Calculated properties

manganic fluoride [C2/c], gap: HSE06, wavelength: 589, thickness: 500 by r²SCAN+U with independent particles and HSE06's gap, where absorption reaches 1 per μm → absorption onset (α = 1 μm⁻¹) 2.38 eV
Li₂MgCdHfO₅ [C2], gap: HSE06, wavelength: 589, thickness: 500 by r²SCAN with independent particles and HSE06's gap, where absorption reaches 1 per μm (remark: 0.45 eV above the gap) → absorption onset (α = 1 μm⁻¹) 5.33 eV
Ni₃O₄ [Cmmm], gap: own, wavelength: 589, thickness: 500 by r²SCAN+U with independent particles and r²SCAN+U's gap, where absorption reaches 1 per μm (remark: by direct transitions alone, 0.49 eV above the indirect gap) → absorption onset (α = 1 μm⁻¹) 1.69 eV
SnNbO₃F [P2₁/c], gap: HSE06, wavelength: 589, thickness: 500 by r²SCAN with independent particles and HSE06's gap, where absorption reaches 1 per μm (remark: by direct transitions alone, 0.19 eV above the indirect gap) → absorption onset (α = 1 μm⁻¹) 3.03 eV
CaCd7Al4As4S8 [R3m], gap: HSE06, wavelength: 589, thickness: 500 by r²SCAN+rVV10 with independent particles and HSE06's gap, where absorption reaches 1 per μm → absorption onset (α = 1 μm⁻¹) 2.21 eV
Sr₂BiFeO₆ [P2₁/c], gap: HSE06, wavelength: 589, thickness: 500 by r²SCAN+U with independent particles and HSE06's gap, where absorption reaches 1 per μm (remark: 0.52 eV above the gap) → absorption onset (α = 1 μm⁻¹) 2.46 eV
monoclinic yttrium sesquioxide [C2/m], gap: HSE06, wavelength: 420, thickness: 500 by r²SCAN with independent particles and HSE06's gap, where absorption reaches 1 per μm (remark: by direct transitions alone, 0.35 eV above the indirect gap) → absorption onset (α = 1 μm⁻¹) 5.97 eV
NbVO₅ [Pnma], gap: HSE06, wavelength: 589, thickness: 500 by r²SCAN with independent particles and HSE06's gap, where absorption reaches 1 per μm (remark: 0.40 eV above the gap) → absorption onset (α = 1 μm⁻¹) 3.66 eV
Tl2TeO6 [P321], gap: HSE06, wavelength: 589, thickness: 500 by r²SCAN+rVV10 with independent particles and HSE06's gap, where absorption reaches 1 per μm (remark: 0.76 eV above the gap) → absorption onset (α = 1 μm⁻¹) 1.81 eV
CaBe(CO₃)₂ [C222₁], gap: HSE06, wavelength: 589, thickness: 500 by r²SCAN with independent particles and HSE06's gap, where absorption reaches 1 per μm (remark: by direct transitions alone, 0.61 eV above the indirect gap) → absorption onset (α = 1 μm⁻¹) 7.82 eV
InGaS₃ [Cmc2₁], gap: G0W0, wavelength: 589, thickness: 500 by r²SCAN with independent particles and G0W0's gap, where absorption reaches 1 per μm (remark: by direct transitions alone, 0.20 eV above the indirect gap) → absorption onset (α = 1 μm⁻¹) 3.22 eV
Zn₇Be₅Si₆O₂₄ [P1], gap: HSE06, wavelength: 266, thickness: 500 by r²SCAN with independent particles and HSE06's gap, where absorption reaches 1 per μm → absorption onset (α = 1 μm⁻¹) 6.09 eV
MgZnScAlS₅ [P3m1], gap: HSE06, wavelength: 589, thickness: 500 by r²SCAN with independent particles and HSE06's gap, where absorption reaches 1 per μm (remark: by direct transitions alone, 1.25 eV above the indirect gap) → absorption onset (α = 1 μm⁻¹) 2.45 eV